Simulation summary

[PET-OMat-S (machine-learned potential)] Hf3InC (Cmcm): K_0 = 122 GPa
[PBEsol] trigonal BiInKH (#156): K_0 = 20 GPa
[PET-OMAD-S (machine-learned potential)] tetragonal Ga4AuPt3 (#123) (remark: doubtful: it relaxed to a cell whose proportions differ from the given one's by over 8%): K_0 = 153 GPa
[PET-MAD-S 1.6 (machine-learned potential)] tetragonal AgLiB2S4 (#82): K_0 = 79 GPa
[SevenNet-l3i5 (machine-learned potential)] hexagonal ErSH (#187): K_0 = 91 GPa
[PBEsol] rhombohedral Ti2GeN (#166): K_0 = 173 GPa
[PET-OMat-S (machine-learned potential)] tetragonal CuW2Ta2 (#139): K_0 = 223 GPa
[PBEsol] SrAu2Zn2 (P4/nmm), on the lattice of SrAu2Al2: K_0 = 73 GPa
[r2SCAN] tetragonal CdMnSc2C (#123) (remark: not the ground state; doubtful): K_0 = 129 GPa
[PBEsol] tetragonal Al7AsSb6 (#119): K_0 = 56 GPa
[PET-OMat-S (machine-learned potential)] tetragonal GaRuZr4 (#124): K_0 = 101 GPa
[rigid-ion Morse (force field)] cubic Mg6GeO8 (#225): K_0 = 147 GPa
[PBEsol] monoclinic Co3NiPt2 (#12): K_0 = 248 GPa
[PET-OMat-S (machine-learned potential)] monoclinic ordered W0.25Mo0.75 (#10): K_0 = 259 GPa
[r2SCAN] BaSrMgH6 (P3m1): K_0 = 43 GPa
[PET-OMAD-S (machine-learned potential)] rhombohedral NiCa4O6 (#167): K_0 = 118 GPa
[r2SCAN] tetragonal MnCrV2 (#123): K_0 = 249 GPa
[PET-OMat-S (machine-learned potential)] orthorhombic TiLi2Ag2S4 (#39): K_0 = 32 GPa
[PET-OMAD-S (machine-learned potential)] orthorhombic In6PSb5 (#25): K_0 = 44 GPa
[MACE-MPA-0 (machine-learned potential)] HgB2GeO6 (R-3): K_0 = 128 GPa
[SevenNet-l3i5 (machine-learned potential)] orthorhombic GaNiW (#65) (remark: doubtful: it relaxed to a cell whose proportions differ from the given one's by over 8%): K_0 = 202 GPa
[MACE-MPA-0 (machine-learned potential)] cubic Co3CrTe4 (#215): K_0 = 34 GPa
[PBEsol] tetragonal AgNa2LiO2 (#139): K_0 = 50 GPa
[SevenNet-l3i5 (machine-learned potential)] orthorhombic SnAg3Te4 (#31): K_0 = 36 GPa